Calculations on NbN (Fm-3m) (relaxed [100] tensile loading at a fixed hydrostatic pressure of −2 GPa, stress and strain measured from equilibrium at that pressure) with DFT (r2SCAN) (remark: not checked against measurements; in r2SCAN the structure is unstable, or nearly so, even before it's strained; earlier instabilities weren't tested) yield an ideal tensile strength (first peak of the true stress) of 28.8 GPa and an engineering tensile strain at the peak stress of 12.5 %.
With DFT (PBEsol), we obtain for the band of the O-H stretch of hydrogen-bonded OH bonded to two Al (2 modes per cell) at the reacting site before the step O-H* + (O)2HfCl2* → (O)3HfCl* + HCl (earlier: HfCl4 binds at O-H and loses Cl as HCl, then the grafted group loses Cl as HCl to another O-H) on hydroxylated α-Al2O3(0001), with 15.3 bridging OH per nm² (1.4 nm² cell) (remark: such values missed their lab check in r2SCAN+rVV10) a harmonic wavenumber (intensity-weighted mean) of 3416 cm-1.
Calculations on amorphous InGaZnO$_{4}$ with one O atom replaced by F (mean over 4 sites with 1 Ga + 1 Zn around the defect's anion) with hybrid DFT (HSE06) (remark: a learned potential made the glass; not checked against measurements; a lower hop is often missed; one hop doesn't show how mobile it is; the sites that gave a value needn't be typical) yield a lowest single-hop barrier (charge +1, F moves to another place) of 1.23 eV.
With r²SCAN+rVV10, we obtain for the reaction O-Si(SiCl3)Cl2* + H2O2 → O-Si(SiCl3)Cl(OOH)* + HCl (co-reactant's ligand exchange; following O-H* + Si2Cl6 → O-Si(SiCl3)Cl2* + HCl; the grafted Si is bonded to one O of the surface; SiCl3 = trichlorosilyl) on (101) surface of α-cristobalite SiO$_{2}$ with 4.9 Q³ silanols per nm² (1.63 nm² supercell) a length of the new Si-O bond in the product of 1.65 Å.
With rev-vdW-DF2, we obtain for Pt(C2H5)F5 adsorbed on Pt(111) a shortest bond from adsorbate F to surface Pt of 2.04 Å, a Pt-C bond length within the adsorbate of 2.05 Å, a C-C bond length within the adsorbate of 1.51 Å and a longest Pt-F bond length within the adsorbate of 2.28 Å.
Calculations on Ga on Ge's site next to In on Ge's site in diamond-cubic Ge (Fd-3m) (net spin 0 μB at charge 0 and 1 μB at charge -1) with HSE06 + one-dimensional multiphonon theory (remark: the pair isn't bound at some charges; from an extrapolated curve; near or past the s-wave limit, so it only shows fast capture; such values missed their lab check badly, and real capture can be far faster) yield a direct multiphonon capture cross-section at 300 K (hole capture at charge -1) of 2.6e-13 cm², a direct multiphonon capture cross-section at 150 K (hole capture at charge -1) of 4.9e-13 cm², a direct multiphonon capture cross-section at 450 K (hole capture at charge -1) of 1.6e-13 cm², a direct multiphonon capture coefficient at 300 K (hole capture at charge -1) of 4.8e-06 cm³/s and an activation energy of the capture cross-section near 300 K (hole capture at charge -1) of -0.03 eV.
With RPBE ΔSCF on r²SCAN+rVV10 geometries, we obtain for a C atom (in CH3; bonded to 3 H, and to Au of the surface) of the adsorbed product of the step AlMe3 → AlMe2* + Me* on adsorbate-free Au(111) (0.86 nm⁻² coverage) (remark: its lab check passed, but had no case like this; the real surface's full reconstruction is left out; the product may have lower forms) a core-level C 1s binding energy (from the Fermi level, calibrated to one measured line) of 282.86 eV.
With transition-state theory on r²SCAN+rVV10, we obtain for a silicon adatom on niobium (100) (remark: this method missed its lab check on barriers; the prefactor is assumed, and may be tenfold off) a rate per path of exchange with a surface atom (25 °C) of 9.3e-22 s⁻¹, a rate per path of exchange with a surface atom (100 °C) of 6.1e-15 s⁻¹, a rate per path of exchange with a surface atom (250 °C) of 3.7e-07 s⁻¹ and a rate per path of exchange with a surface atom (400 °C) of 0.0075 s⁻¹.
With optB86b-vdW on r²SCAN geometries, we obtain for Ca migration by the vacancy mechanism in IrSi (Pnma) (on Si's site, paired with a vacancy of Si, axes b < a < c, rich limits set by the pure elements or spontaneous vacancies, ignoring other compounds) (remark: the same calculation in r2SCAN missed its lab check; the whole cell distorts, so it may depend on the cell's size; may not be converged with the cell's size; an upper bound; diffusion in real samples may be far faster) an activation energy of diffusion with equilibrium vacancies (Ir-rich) of 2.61 eV and an activation energy of diffusion with equilibrium vacancies (Si-rich) of 3.91 eV.
With PBEsol on r²SCAN geometries, we obtain for Ni on Ti's site in TiSi (Pnma) (remark: not checked against measurements) a solution energy (against bulk Ni and bulk Ti) of 2.29 eV.
With r²SCAN+rVV10, we obtain for the reaction Si-O + HBr → Si-Br + H-O of one molecule with one Si-O bond in amorphous SiO_x network with stoichiometry x = 1.75 (represented by Si$_{40}$O$_{70}$) (at one 1.63 Å bond picked for a low transition state, with the attacked Si bonded to 3 O and 1 Si, and the leaving O to 2 Si at an angle of 129° to the bond, before the molecule comes) (remark: the glass is a bond-switching model) a Bader charge of the attacked Si of 2.47 e and a Bader charge of the leaving O of -1.62 e.
With HSE06 ΔSCF, we obtain for an O atom (bonded to 1 Si at 1.64 Å and 2 Hf at 2.30 to 2.31 Å; 3.3 Å from the defect's centre; 0.9 Å into the amorphous HfO2 from the interface) at interstitial H (charge +1; 0.9 Å into the amorphous SiO2 from the interface) in a stack of a-HfO$_{2}$/a-SiO$_{2}$ stack (remark: atoms' shifts narrowly missed their lab check; one small model of the interface) a core-level O 1s binding-energy shift (relative to the mean line inside the amorphous HfO2 without the defect) of 1.01 eV.
With hybrid DFT (HSE06), we obtain for the (Ge$_\text{Al}$ + Ge$_\text{Al}$) complex in wurtzite AlN (P6$_{3}$mc) (charge -1, spin 1/2, about Cs symmetry, nucleus: N with 3 Al at 1.87 to 1.91 Å and 1 Ge at 2.01 Å, 2.01 Å from the atom with the most spin, mean of 2 alike) (remark: this charge is never the stable one) a net p spin on the atom (in its PAW sphere) of 0.061 electrons.
Calculations on the wet-etch cleavage of the Si–O linkage of the Si cluster Si(SiH$_{3}$)$_{3}$–OH by water in aqueous medium (pure water, 3 explicit water molecules added, via the associative pathway) with LC-ωPBE-D3(BJ)/SMD//B3LYP-D4 (remark: this method missed its lab check) yield a Gibbs energy of the reactant complex relative to the separated reactants (25 °C) of 11.0 kJ/mol, a Gibbs energy of the first transition state relative to the separated reactants (Si-O forms and H transfer, 25 °C) of 103.4 kJ/mol, a Gibbs energy of the intermediate relative to the separated reactants (adduct, 25 °C) of 99.1 kJ/mol, a Gibbs energy of the second transition state relative to the separated reactants (Si-O breaks and 2 H transfers, 25 °C) of 100.4 kJ/mol and a Gibbs energy of the product complex relative to the separated reactants (25 °C) of 11.8 kJ/mol.
Calculations on the (In$_\text{Sn}$ + Al$_\text{Sn}$) complex in rutile SnO$_{2}$ (P4$_{2}$/mnm) (charge -1, spin 1/2, about Cs symmetry, nucleus: Sn with 6 O at 2.01 to 2.18 Å, 2.18 Å from the atom with the most spin) with r²SCAN on HSE06 geometries (remark: the isotropic part lacks core polarization) yield an isotropic ¹¹⁹Sn hyperfine coupling a of 138 MHz and an axial ¹¹⁹Sn hyperfine coupling b (A∥ = a + 2b) of 6.69 MHz.
Calculations on an ordered monolayer of the alkyne C10H18 (R-C≡CH → RCC* + ½ H2, R = octyl) on bare Al(111) substrate (2-molecule cell, 4.15 molecules/nm²) with r²SCAN+rVV10 on rev-vdW-DF2 geometries (remark: not checked against measurements; a thicker slab binds a little more weakly) yield a reaction energy per molecule (from the uncoated surface and the gas, negative if favourable) of -1.10 eV.
Calculations on one Cs atom on a substrate-free 1T-HfSe$_{2}$ single layer with an isolated Se vacancy in the upper atomic plane of Se with rev-vdW-DF2 on r²SCAN+rVV10 geometries (remark: not checked against measurements; may not be converged) yield a barrier to pass through the sheet from where it lands (from above) of 5.36 eV and a barrier to pass through the sheet from where it lands (from below) of 5.30 eV.
With PBEsol ΔSCF on r²SCAN+rVV10 geometries, we obtain for a Cl atom (bonded to Al, and to Hf of the surface) of intact adsorbed AlMe2Cl on F-terminated m-HfO$_{2}$(-111) (18.3 F nm⁻²) (0.76 nm⁻² coverage) (remark: not checked against measurements; the surface is metastable, as it has a lower form; a bond of the surface opens) a core-level Cl 2p3/2 binding-energy shift (relative to Cl bonded to Al in gaseous AlMe2Cl) of -0.16 eV.
With r²SCAN on rescaled PBEsol geometries, we obtain for a freestanding nanowire (growth direction [110], diameter 1.27 nm) of Co (Fm-3m) (30 atoms in one repeat length) a density of states at the Fermi level of 0.760 states/(eV atom).
Calculations on Li on Mg's site next to Na on Mg's site in MgO (Fm-3m) (charge -1, spin 1/2, about Cs symmetry, nucleus: O with 4 Mg at 2.00 to 2.05 Å, 1 Li at 2.11 Å and 1 Na at 2.20 Å, 3.27 Å from the atom with the most spin) with DD-PBE0 on HSE06 geometries (remark: HSE06, which gave the structure, may spread the hole too far) yield an isotropic ¹⁷O hyperfine coupling a of -3.41 MHz, an axial ¹⁷O hyperfine coupling b (A∥ = a + 2b) of -4.53 MHz, a quadrupole coupling eQVzz/h of ¹⁷O of 0.91 MHz and a net spin on the atom (in its Voronoi cell) of 0.025 electrons.
With a mean-field microkinetic model on rev-vdW-DF2 (worse than guessing on published processes), we obtain for thermal ALD of Ru on Ru(10-15) from Ru(dmbd)(CO)3, then NH3 (doses: 10 Pa for 2 s then 100 Pa for 10 s, with 5 s purges, dmbd: 2,3-dimethylbutadiene) (remark: this model missed its lab check; every site acts as a step edge in the model; the precursor already loosens a ligand as it lands; the model has no sink for the precursor's carbon, so any that stays limits growth; no growth of Ru, with solid C favoured; that may be false, as this functional puts deposition too far uphill) a net Ru growth per cycle (400 °C) of 0.0070 atoms/nm².
Calculations on C diffusion along the coherent interface of Ir(111) with Ru(0001) (matched at 1:1 surface cells, rotated by 0°, Ru strained by 0.5% and 0.5%) with DFT (PBEsol) (remark: the same calculation in r2SCAN missed its lab check; an idealized interface) yield a migration barrier of the interstitial C (along [-101]) of 1.44 eV and a migration barrier of the interstitial C (along [1-21]) of 1.44 eV.
With DD-RSH-CAM, we obtain for the point defect Mn$_\text{i}$ in Si$_{2}$CN$_{4}$ (Aea2) (remark: a lower state may be missing; less sure for a partly filled d or f shell; the carriers may be the host's own; a charge may not be stable; this method missed its lab check) a transition level above valence band (-2/-3) of 6.65 eV and a transition level below conduction band (-2/-3) of 0.80 eV.
With r²SCAN+rVV10//rev-vdW-DF2, we obtain for SiBr$_{2}$Cl$_{2}$* on Si-terminated ZrSi$_{2}$(021) (c < a < b) (remark: the same calculation in rev-vdW-DF2 missed its lab check) an adsorption energy (negative if bound) of -0.46 eV and a formation energy (against HCl(g), SiH4(g), HBr(g) and H2(g)) of -3.68 eV.
With DFT (r2SCAN), we obtain for one additional S atom incorporated in an amorphous Ru$_{50}$Ta$_{50}$ matrix (in one cell, at the highest saddle of the easiest endless path, with nearby atoms Ru 2.15, Ru 2.21, Ta 2.37, Ru 2.38, Ta 2.52, Ta 2.55, Ta 2.71 Å away, without zero-point energy) (remark: not checked against measurements; the chain of hops may not join up in DFT; for H in metallic glasses such barriers are mostly above the measured ones; a learned potential made the glass) an activation energy of permeation (per atom, from triplet S2 gas) of 0.35 eV and an activation energy of diffusion of 2.39 eV.
Calculations on the reactant complex of the gas-phase protolysis AlH(CH3)2 + (CH3)3CNH2 → Al((CH3)3CNH)(CH3)2 + H2 (singlet) with ωB97X-D3(BJ) yield a H-H distance (bond that the reaction forms) of 3.42 Å and a H-H Mayer bond order (bond that the reaction forms) of 0.00.
With DFT (r2SCAN), we obtain for an O atom (bonded to 2 Ga and 1 Zn; 2.66 Å from the defect) at an O vacancy holding two H (charge +2; as one H on metal and a hydroxyl; the missing O was bonded to 4 Zn; nearest metals Zn at 1.8 Å, Zn at 2.1 Å, Zn at 2.7 Å, Zn at 2.9 Å and Ga at 3.5 Å) in In-Ga-Zn oxide (amorphous, 1:3:6 metal atomic ratio) (remark: not checked against measurements; a learned potential made the glass; without the cell's charged background, about 0.2 eV higher per unit of positive charge; with the core hole its sign may differ) an initial-state O 1s binding-energy shift (relative to its element's mean in the defect-free film) of 0.46 eV and an initial-state O 1s binding-energy shift (relative to the same atom without the defect) of 0.16 eV.
Calculations on the transition state of the gas-phase reaction MoH2Cp2 + Si(NH2)(OSiH3)3 → MoH(NH2)Cp2 + SiH(OSiH3)3 (singlet path; second reactant: a molecular model of an amino group on oxide; surface modeled: silicon oxynitride) with ωB97X-D3(BJ) yield a Mo-H distance (breaking bond) of 2.09 Å, a Mo-H Mayer bond order (breaking bond) of 0.28, a Si-N distance (breaking bond) of 1.89 Å, a Si-N Mayer bond order (breaking bond) of 0.84, a Mo-N distance (forming bond) of 2.17 Å and a Mo-N Mayer bond order (forming bond) of 0.63.
With TASK, we obtain for interstitial hydrogen near the interface between Si$_{3}$N$_{4}$ and Si(111) (amorphous Si$_{3}$N$_{4}$ layer, 1.3 Å away from interface 2, bonded to 1 nitrogen atom(s) when the charge is +1 and 1 when it is -1) (remark: one site in one model; its rebonding leaves an atom further out short of a bond; the H stays a proton, with its electrons on the stack's own atoms; not converged with the cell's size; the same calculation in HSE06 missed its lab check) a transition level above valence band of Si (0/-1) of 0.86 eV.
With HSE06-D3//r²SCAN+rVV10, we obtain for Pt(MeCp)Me3 adsorbed on a free monolayer of WS2 (coverage 0.72 per nm², intact) (remark: not checked against measurements) an adsorption energy (negative if bound) of -0.89 eV.
Calculations on gaseous SnH(OH)3 (name: hydridotrihydroxotin) with G0W0@ωB97X-D3(BJ)//ωB97X-D3(BJ) (remark: not checked against measurements) yield a binding energy of occupied level 2 (counted from the highest, with levels of like energy grouped) of 11.8 eV, a binding energy of occupied level 3 (counted from the highest, with levels of like energy grouped) of 12.7 eV, a binding energy of occupied level 4 (counted from the highest, with levels of like energy grouped) of 13.8 eV, a binding energy of occupied level 5 (counted from the highest, with levels of like energy grouped) of 14.4 eV, a binding energy of occupied level 6 (counted from the highest, with levels of like energy grouped) of 16.7 eV and a binding energy of occupied level 7 (counted from the highest, with levels of like energy grouped) of 18.5 eV.
Calculations on the point defect Sn$_\text{P}$ in 3C-GaP (net charge -1 e) with HSE06 (partly with r²SCAN force constants) + T-matrix (remark: not checked against measurements; the defect's scattering is probably a little low; a charged defect's resonance can depend on the cell's size) yield a lowest resonant phonon-scattering frequency (sharp or broad, from the scattering phase shifts) of 2.3 THz.